Computed values

Crystal & System & Method & Remark & Result \\
\hline
amorphous In-Zn oxide (In:Zn = 1:5) & O atom (bonded to 4 Zn; 3.48 Å from the defect) at an O vacancy (charge 0; the missing O was bonded to 4 Zn; nearest metals Zn at 1.6 Å, Zn at 1.8 Å, Zn at 1.8 Å, Zn at 2.2 Å and Zn at 2.7 Å) & LAK on r²SCAN geometries & such values missed their lab check; a learned potential made the glass; it may ionize in a larger cell & oxygen-17 quadrupolar coupling C_Q 2.72 MHz \\
gallium zinc oxide (amorphous, 1 Ga per 2 Zn) & O atom (bonded to 1 Ga and 3 Zn; 3.13 Å from the defect) at an O vacancy holding one H (charge -1; as H on metal; the missing O was bonded to 1 Ga and 2 Zn; nearest metals Zn at 1.3 Å, Zn at 2.0 Å, Ga at 2.7 Å, Ga at 3.2 Å and Ga at 3.4 Å) & LAK on r²SCAN geometries & such values missed their lab check; a learned potential made the glass; metals trap two of the electrons, and in HSE06 such forms are almost never as stable as charge +1 & oxygen-17 quadrupolar coupling C_Q 2.79 MHz \\
amorphous indium gallium zinc oxide with an atomic ratio of In:Ga:Zn = 2:1:3 & O atom (bonded to 2 In and 2 Zn; to 2 In and 1 Zn without the defect; 2.64 Å from the defect) at an O vacancy holding two H (charge 0; as two H on metals; the missing O was bonded to 4 In; nearest metals In at 2.2 Å, In at 2.3 Å, In at 2.4 Å, In at 2.8 Å and Zn at 3.0 Å) & HSE06 on r²SCAN geometries & such values missed their lab check; a learned potential made the glass & oxygen-17 quadrupolar coupling C_Q -1.79 MHz \\
amorphous indium gallium zinc oxide with an atomic ratio of In:Ga:Zn = 1:4:1 & O atom (of a hydroxyl; neighbours Zn at 2.01 Å (which has 4 O), In at 2.16 Å (5 O); H at 0.966 Å; 0.97 Å from the defect) at interstitial H (charge -1; as a hydroxyl; nearest metals Zn at 2.7 Å, In at 2.7 Å, In at 3.1 Å, Zn at 3.2 Å and Ga at 3.3 Å) & HSE06 on r²SCAN geometries & such values missed their lab check; a learned potential made the glass; metals trap two of the electrons, and in HSE06 such forms are almost never as stable as charge +1 & oxygen-17 quadrupolar coupling C_Q -6.84 MHz; electric-field-gradient (EFG) asymmetry η 0.59 \\